Calculated properties

r²SCAN gives PtAu2Al6 (I4/mmm) a theoretical bandgap energy of 0.00 eV.
r²SCAN predicts that Tl3SbTe3 (P1, #1) has an electronic dielectric constant of 18.39.
PBEsol gives LiCaCd (Imm2) (wavelength: 633, thickness: 10) a CIELAB b* of 10, a C*ab of 10, a planar-surface αs of 24 %, a visible light transmittance of a film 10 nm thick of 54 %, a width of the energy window where the principal components of Re ε differ in sign of 0.00 eV and a ΔR between polarizations at 633 nm of 4 points.
r²SCAN gives GaPdNa (Pnma, #62) a magnetic moment per atom of 0.00 Bohr magnetons per atom.
r²SCAN gives TiGa2ZnN4 (Pmn21, #31) a mass density of 5.48 g/cc, a ΔE vs. competing phases of 28 meV/atom and a cohesive energy of 4.70 eV per atom.
r²SCAN gives IrThTe (Imm2, #44) a magnetic moment per atom of 0.00 Bohr magnetons per atom.
r²SCAN+rVV10, with polar phonons by Feynman's polaron predicts that Sr2MgP2 (Ibam) has a large-polaron mass m_pol (electrons) of 0.491 m₀ and an effective mass of the large hole polaron of 0.651 m₀.
r²SCAN+rVV10 gives CaF2 (Pnma) (temperature: 300) a r2SCAN BTE 4ph share of heat-carrying phonon scattering at room temperature of 15 % and a phonon MFP at 50% of cumulative κL at room temperature from the Boltzmann transport equation with r2SCAN of 4.4 nm.
In the lab, Hg3Te2I2 (monoclinic, C2/c) shows a density of 7.508 g/cm³ (calculated from X-ray cell). r²SCAN+rVV10 gives Hg3Te2I2 (I212121, #24) a mass density of 7.45 g/cc, a ΔE vs. competing phases of -47 meV/atom and a cohesive energy of 1.74 eV per atom.
r²SCAN gives Ca2(NO3)(OH)3 (P-62m) a magnetic moment per atom of 0.00 Bohr magnetons per atom.
r²SCAN gives alpha-MoB2 a magnetic moment per atom of 0.00 Bohr magnetons per atom.
GW (G0W0 from r²SCAN) gives Zn2HgS3 (Cc, #9) a theoretical bandgap energy of 2.30 eV.
PBEsol gives Pb2SrLi3 (P6/mmm, #191) a lowest optical phonon frequency ω_opt(Γ) of 51 cm^-1, a frequency of the highest optical mode at q = 0 neglecting LO–TO splitting of 334 cm^-1 and a frequency of Sr vibrating in phase with its periodic images of 81 cm^-1.
r²SCAN gives CdLi2F4 (Cmmm, #65) a magnetic moment per atom of 0.00 Bohr magnetons per atom.
r²SCAN+rVV10 gives RbSnBr3 (Pmc21) an effective mass of electrons of 0.24 m₀.
r²SCAN+rVV10 gives Ti2CuSe4 (C2/m, #12) (remark: the magnetic order is undecided) a magnetic moment per atom of 0.11 Bohr magnetons per atom.
r²SCAN+rVV10 predicts that Pt2Ag3 (P63/mmc) has a magnetic moment per atom of 0.00 Bohr magnetons per atom.
r²SCAN gives AlBaKF6 (P63mc, #186) a mass density of 4.15 g/cc, a ΔE vs. competing phases of -1 meV/atom and a cohesive energy of 5.17 eV per atom.
r²SCAN predicts that La3Sb (P63/mmc, #194) has a theoretical bandgap energy of 0.00 eV.
r²SCAN predicts that Pd4RhScH4 (Cmmm, #65) has a mass density of 9.41 g/cc, a ΔE vs. competing phases of 25 meV/atom, a cohesive energy of 3.89 eV per atom and a D(EF) of 0.22 per eV per atom.
r²SCAN gives BiPb3 (Cmcm, #63) a theoretical bandgap energy of 0.00 eV.
the learned potential PET-OMATPES, at its own relaxed structure and not DFT's predicts that CoAsTe (P213) has a MLIP-relaxed volume of 17.82 Å³ per atom, a MLIP formation energy (MLIP-relaxed structures) of -0.222 eV per atom and a MLIP energy above competing phases (MLIP-relaxed structures) of 32 meV/atom.
linear response in PBEsol predicts that CuBa2Si2P (P3m1, #156) has a total EPC strength of 0.39.
r²SCAN gives BiPbHgTa (P4/nmm, #129) an enthalpy of formation of 0.07 eV per atom.
r²SCAN gives Nb2NClF6 (Pma2, #28) a high-frequency dielectric constant ε∞ (r2SCAN) of 3.42.
a learned potential, at 300 K with vibrations, on a structure that the potential relaxed and DFT didn't gives Re3C (P63/mmc, #194) a MLIP atomic volume at room temperature with phonon contributions of 12.45 Å³ per atom.
r²SCAN+rVV10 predicts that Bi3Pd3Cs2 (P-6m2, #187) (no spin) has a mass density of 7.48 g/cc, a cohesive energy of 3.18 eV per atom and a D(EF) of 0.492 per eV per atom.
HSE06 gives LuOBr (P4/nmm) a theoretical bandgap energy of 5.48 eV.
r²SCAN+rVV10, averaged at 300 K gives Li2OHF (I4mm, #107) an average effective mass of holes of 10.80 m₀.
r²SCAN predicts that Na3ScB2O6 (P-3m1, #164) has an enthalpy of formation of -2.65 eV per atom.
r²SCAN gives PbLi2O3 (C2/m, #12) a static εr of 38.8.
r²SCAN gives YCl (P63/mmc, #194) an atomic volume of 22.2 Å³ per atom.